According to SevenNet-0 (machine-learned potential), the (11-20) surface of PtHg2GaPb2 (space group R-3m) (4.7 Å film) has a surface energy of 0.3 J/m².
According to MACE-MPA-0 (machine-learned potential), the (110) surface plane of cubic TaC (4.8 Å thin film) has a surface energy of 2.8 J/m². When TaC (phase not stated) is measured, the mean surface energy is 1.29 J/m² (1373 K).
At the MACE-MPA-0 (machine-learned potential) level, the (100) surface plane of Nb2CN (space group Imm2, No. 44) (6.0 Å thin film) shows a surface energy of 2.1 J/m².
At the SevenNet-l3i5 (machine-learned potential) level, the (10-10) surface plane of tungsten titanium nitride (WTiN2) (space group P-3m1, No. 164) (4.9 Å thin film) shows a surface energy of 1.1 J/m².
At the r²SCAN level, the (110) surface plane of ordered W0.5Mo0.5N (space group Pmm2, No. 25) (7.0 Å thin film) shows a surface energy of 1.8 J/m².
At the PBE level, the (11-20) surface plane of intermetallic MgPb3 (space group P-6m2, No. 187) (5.3 Å thin film) shows a surface energy of 0.4 J/m².
At the PBE+SOC level, the (110) surface plane of intermetallic NaPb (space group P4/mmm, No. 123) (7.1 Å thin film) (remark: doubtful: it includes the strain energy of another functional's geometry) shows a surface energy of 0.4 J/m².
At the SevenNet-0 (machine-learned potential) level, the (11-20) surface plane of SrCaSTe (space group R3m, No. 160) (11.0 Å thin film) shows a surface energy of 0.6 J/m².
According to SCAN, the (10-10) surface plane of w-AlN (8.1 Å thin film) (remark: doubtful: it includes the strain energy of another functional's geometry) has a surface energy of 2.4 J/m².
At the EAM (force field) level, the (100) surface plane of intermetallic CoCuAl2 (space group Pmn2_1, No. 31) (4.1 Å thin film) shows a surface energy of 1.3 J/m².
At the MACE-MPA-0 (machine-learned potential) level, the (110) surface of Ti2TaAl3 (space group Pmmm) (9.2 Å film) shows a surface energy of 1.7 J/m².
According to r2SCAN+D4, the (111) surface plane of calcium fluoride (CaF2) (space group Fm-3m, No. 225) (18.8 Å thin film) has a surface energy of 0.6 J/m². As measured, it has a surface energy of 0.45 J/m² ((111) face, 298 K).
At the PBE level, the (10-11) surface plane of trigonal Te (18.9 Å thin film) (remark: doubtful: the cells may differ in a second way, such as a distortion that only some of them made, so their differences needn't come from the stated change) shows a surface energy of 0.3 J/m².
At the PET-OMAD-S (machine-learned potential) level, the (11-20) surface plane of ordered Sn0.5Ge0.5Te (space group C2/m, No. 12) (4.3 Å thin film) shows a surface energy of 0.3 J/m².
According to PET-MAD-S 1.6 (machine-learned potential), the (11-20) surface of alpha-GeTe (space group R3m) (6.3 Å film) has a surface energy of 0.4 J/m².
According to r²SCAN, the (010) surface of TiVO4 (space group Cmmm) (6.4 Å film) (remark: doubtful: it includes the strain energy of another functional's geometry) has a surface energy of 0.3 J/m².
At the SevenNet-l3i5 (machine-learned potential) level, the (10-10) surface of hcp Ni (space group P63/mmc) (10.8 Å film) shows a surface energy of 2.1 J/m². As measured, Ni (Fm-3m) has a mean surface energy of 2.28 J/m² (crystal-vapor).
According to rSCAN, the (010) surface plane of ordered Hf0.5Ti0.5S2 (space group Cmmm, No. 65) (4.2 Å thin film) (remark: doubtful: it includes the strain energy of another functional's geometry) has a surface energy of 0.8 J/m².
According to PBEsol, the (100) surface plane of ordered Mg0.2Zn0.8O (space group I-4, No. 82) (10.8 Å thin film) has a surface energy of 1.7 J/m².
At the MACE-MPA-0 (machine-learned potential) level, the (010) surface plane of intermetallic AuCuSn8 (space group C222, No. 21) (5.9 Å thin film) shows a surface energy of 0.3 J/m².
At the WC level, the (11-20) surface of In4GaAs5 (space group R3m) (4.2 Å film) (remark: doubtful: it includes the strain energy of another functional's geometry) shows a surface energy of 0.5 J/m².
According to r²SCAN, the (010) surface of YNbO4 (space group Imm2) (6.6 Å film) has a surface energy of 0.8 J/m².
According to MACE-MPA-0 (machine-learned potential), the (110) surface plane of intermetallic AuIn4 (space group Ccce, No. 68) (11.4 Å thin film) has a surface energy of 0.5 J/m².
At the PBEsol+D3(BJ) level, the (110) surface of gamma-CuBr (space group F-43m) (4.0 Å film) (remark: doubtful: it includes the strain energy of another functional's geometry) shows a surface energy of 0.3 J/m².